LDA predicts that CuAsTe in P-3m1 has a volume per atom of 24 Å3/atom.